DFT results

[RPBE] interstitial C at an asymmetric Σ75 (3 -4 0)/(2 -11 10) GB in fcc Rh, 52.2°, ML-potential energy ranking 1 of 141 (1 = lowest energy), solute loading 0.92 atoms per nm² (remark: not checked against measurements): solute energy relative to that at its most favourable site in bulk Rh (negative values indicate a segregation tendency) = -0.66 eV